DFT results

Formula; Case; Theory; Remark; Wiberg bond order from In to the ligand's carbonyl O; Lowest Wiberg bond order from In to water; Highest Wiberg bond order from In to water
aqueous [In(C5H7O2)(H2O)4]²⁺; "octahedral, singlet, ligand bound by 2 carbonyl O; ligand, in any protonation state: acetylacetonate"; ωB97M-V/SMD//B3LYP-D4 with no outer waters; a structure keeps a stray imaginary mode; 0.41; 0.30; 0.31